Computed values

According to LDA, In substituting for Sn in NiCuSn2 in P-3m1 (1 in 18) has an electronic density of states near the Fermi level (within about 0.4 eV) of 0.418 states/eV per atom.

According to PBEsol, Cd4FeOTe2Se2 in C2 has an electronic density of states near the Fermi level (within about 0.4 eV) of 0.335 states/eV per atom, an electron spin polarization in an energy window around EF of -86.45 %, a largest on-site spin moment of 3.154 μB and a Cd₄FeOSe₄–Cd₄FeOTe₄ mixing energy (I4̄ endmembers as reference) of 5.980 meV atom⁻¹.

At the LDA level, a 2D form of Bi₂Sb₂S₃Te₃ shows an ionization energy of 5.34 eV.

According to HISS, the (010) surface of K2S2O5 in P21/m (9.2 Å film) has a computed min. direct gap of 5.145 eV.

At the MACE-MPA-0 (machine-learned potential) level, Sr4IrS6 in R-3c shows a formation energy per atom of -1.55 eV atom⁻¹.

According to LDA, NiCu₃Ag₃Zn in Amm2, #38 has an electronic density of states near the Fermi level (within about 0.4 eV) of 0.373 states/eV per atom.

At the PBEsol level, Ga substituting for Si (site 3 of 3) in GeSiCSn in Cm (16.7% Ga) shows an electronic density of states near the Fermi level (within about 0.4 eV) of 0.137 states/eV per atom.

At the MGGAC level, Pt₃S₂Se₂Te₂ in P3m1, #156 shows an electronic density of states near the Fermi level (within about 0.4 eV) of 0.286 states/eV per atom.

According to SevenNet-l3i5 (machine-learned potential), GaB₂P₃ in Imm2, #44 has a formation energy per atom of -0.34 eV atom⁻¹.

At the HISS level, Fe4CoPd2Ni in I4/mmm (remark: doubtful: the run may have ended in a false, metastable or unconverged electronic or spin state) shows an electronic density of states near the Fermi level (within about 0.4 eV) of 0.339 states/eV per atom and an electron spin polarization in an energy window around EF of -50.86 %.

According to PBEsol, Sc12Ga2AlZn in Imm2 has an electronic density of states near the Fermi level (within about 0.4 eV) of 1.338 states/eV per atom and a Sc₆GaAl–Sc₆GaZn mixing energy (P6̄m2 endmembers as reference) of 0.255 meV atom⁻¹.

At the HSE06 level, ZrTi₄Ir (010) in C2/m, #12 (4.5 Å thin film) shows a vacuum work function of 4.16 eV.

According to mBEEF, HfAuIn (001) in Cmcm, #63 (8.4 Å thin film) (remark: doubtful: it includes the strain energy of another functional's geometry) has a surface energy per unit area of 1.24 J/m².

According to HSE06, Sc4As3S in Cmmm has an electronic density of states near the Fermi level (within about 0.4 eV) of 0.208 states/eV per atom.

At the LDA level, the (010) surface of SrCa4O5 in C2/m (6.8 Å film) shows a computed min. direct gap of 2.534 eV.

At the r2SCAN level, In-site Cd in InNiF₆ in R3̄, #148 (1 of 4 replaced) (remark: doubtful: the moment doesn't fit the electron count, so bands are partly filled on this k-mesh) shows a total spin magnetic moment of the cell of 4.409 μB and a largest on-site spin moment of 2.120 μB.

According to r2SCAN, the (110) surface of CaSc2In3 in P4/mmm (10.1 Å film) has a vacuum work function of 3.63 eV.

According to r2SCAN, V₃Mo (001) in Cmcm, #63 (8.6 Å thin film) has an average nearest-neighbour interatomic distance of 2.526 angstrom, a vertical distance between the film's topmost and bottommost nuclei of 6.370 angstrom and a shortest interatomic distance of 2.501 angstrom.

At the r2SCAN level, cubic magnesium peroxide (110) (5.1 Å thin film) shows an ionization energy of 4.98 eV.

In experiments on HgSe (F-43m), the band gap is 0.0 eV (zero-gap material). At the PBEsol0 level, mercury selenide in C2, #5 shows a computed E_gap of 1.66 eV.

At the PBEsol level, Ti₄SnTe₈ in F4̄3m, #216 shows a lattice parameter a of 11.24 angstrom, a calculated density of 6.224 g cm⁻³, an average nearest-neighbour interatomic distance of 2.726 angstrom and a shortest interatomic distance of 2.695 angstrom.

According to HSE06, Mn-site Cu in MnGa₄ in R3̄m, #166 (1 of 6 replaced) has an electronic density of states near the Fermi level (within about 0.4 eV) of 0.280 states/eV per atom, an electron spin polarization in an energy window around EF of 15.69 %, a total spin magnetic moment of the cell of 3.259 μB and a largest on-site spin moment of 2.856 μB.

According to PBEsol, a neutral Sn monovacancy in Hf₂SnSb₃ in P4̄m2, #115 (24-atom cell, chemical potentials of the pure elements) has a formation energy of 0.07 eV.

At the r2SCAN+rVV10 level, the (110) surface of TiTaNiAu in P4mm (9.0 Å film) shows a vacuum work function of 4.64 eV.